DFT results

InAl$_2$ (I4/mmm) / DFT-PBEsol / lattice parameter along the a axis 3.042 Å / c lattice constant 12.57 Å / mass density 4.818 g/cm3 / mean nearest-neighbour distance 2.887 Å / shortest In–X distance (X in the first shell) 3.042 Å / distance from indium to the furthest atom in its first coordination sphere 3.105 Å
Mo2N (I41/amd), +1.5% biaxial strain in the (001) plane / DFT-PBEsol / lattice parameter along the a axis 4.279 Å / c lattice constant 7.827 Å / mass density 9.544 g/cm3 / mean nearest-neighbour distance 2.061 Å / shortest N–X distance (X in the first shell) 2.061 Å / distance from nitrogen to the furthest atom in its first coordination sphere 2.142 Å; vs expt.: unstrained Mo2N (β, tetragonal, I41/amd): a = 4.204 Å, density 9.3 g/cm³
MnFe$_3$ (C2/m), -0.75% uniaxial strain along [100] / DFT (LDA) / lattice parameter along the a axis 7.894 Å / unit-cell parameter b 2.397 Å / c lattice constant 4.160 Å / mass density 9.526 g/cm3 / mean nearest-neighbour distance 2.381 Å / shortest Fe–X distance (X in the first shell) 2.380 Å
CuPt-ordered InGaAs$_2$ (R3m), +2% biaxial strain in the (0001) plane / DFT-PBEsol / lattice parameter along the a axis 4.239 Å / c lattice constant 20.19 Å / mass density 5.301 g/cm3 / mean nearest-neighbour distance 2.517 Å / shortest Ga–X distance (X in the first shell) 2.451 Å / distance from gallium to the furthest atom in its first coordination sphere 2.552 Å
Ge$_3$SiO$_8$ (C2/m), -2.4% uniaxial strain along [100] / DFT-PBEsol / lattice parameter along the a axis 8.500 Å / unit-cell parameter b 5.685 Å / c lattice constant 4.420 Å / mass density 5.814 g/cm3 / mean nearest-neighbour distance 1.822 Å / shortest Si–X distance (X in the first shell) 1.784 Å
Hf$_2$TiSnO$_8$ (Immm), +1.5% uniaxial strain along [010] / DFT-PBEsol / lattice parameter along the a axis 6.263 Å / unit-cell parameter b 6.787 Å / c lattice constant 6.750 Å / mass density 7.542 g/cm3 / mean nearest-neighbour distance 2.018 Å / shortest Hf–X distance (X in the first shell) 2.067 Å
TaWS2Se2 (P3m1), -1.5% biaxial strain in the (0001) plane / PBE+D3(BJ) / lattice parameter along the a axis 3.240 Å / c lattice constant 12.40 Å / mass density 8.640 g/cm3 / mean nearest-neighbour distance 2.470 Å / shortest S–X distance (X in the first shell) 2.415 Å / distance from sulfur to the furthest atom in its first coordination sphere 2.441 Å
wurtzite MgSe (P63mc) / DFT-PBEsol / lattice parameter along the a axis 4.220 Å / c lattice constant 6.782 Å / mass density 3.280 g/cm3 / mean nearest-neighbour distance 2.569 Å / shortest Mg–X distance (X any atom) 2.569 Å; vs expt.: a = 4.145, c = 6.723 Å (hexagonal); MgSe (phase not stated): density 4.21 g/cm³
fluorite-type ScH2 (Fm-3m) / DFT-PBEsol / lattice parameter along the a axis 4.728 Å / mass density 2.951 g/cm3 / mean nearest-neighbour distance 2.047 Å; vs expt.: a = 4.783 Å (cubic), density 2.851 g/cm³ (CaF2 type, 298 K)
TaSnSe$_4$ (P2/m) / PBE+D3(BJ) / lattice parameter along the a axis 5.908 Å / unit-cell parameter b 3.630 Å / c lattice constant 6.774 Å / mass density 7.038 g/cm3 / mean nearest-neighbour distance 2.619 Å / β angle of the conventional unit cell 91.28 °
Cs2Au2Br5I (Fmm2) / DFT-PBE / lattice parameter along the a axis 11.44 Å / unit-cell parameter b 11.87 Å / c lattice constant 11.37 Å / mass density 5.104 g/cm3 / mean nearest-neighbour distance 2.835 Å
HfSnTe2Se2 (C2) / DFT (r2SCAN) / lattice parameter along the a axis 8.869 Å / unit-cell parameter b 11.15 Å / c lattice constant 6.220 Å / mass density 5.346 g/cm3 / mean nearest-neighbour distance 2.599 Å / β angle of the conventional unit cell 134.2 °